[r2SCAN ΔSCF on r2SCAN+rVV10 geometries] bare, unpassivated (0001) surface of the α polymorph of Al2O3, surface Al atom (bonded to 3 O and H; 0.4 Å above the adsorbate-free surface's top heavy atom) beside intact adsorbed SiH2I2, coverage 0.73 per nm² (remark: its lab check passed, but had no case like this; its calibration, in a metal, may not carry over; at best metastable, as a reacted form is lower): BE(Al 2p3/2) relative to E_vac of the surface prior to adsorption (single-line experimental calibration) = 79.17 eV
[PBEsol ΔSCF on r2SCAN+rVV10 geometries] bare RuAl(110), surface Al atom (bonded to 6 Ru and 3 Al, and to Cl of the adsorbate; level with the adsorbate-free surface's top heavy atom) beside reacted SiCl4 (split into Cl2Si (on Ru) and 2 × Cl (on Al and Ru)), coverage 1.00 per nm² (remark: its lab check passed, but had no case like this; its calibration, in a metal, may not carry over; other products may be lower): Al 2p3/2 binding energy (referenced to the Fermi level, calibrated to one measured line) = 72.40 eV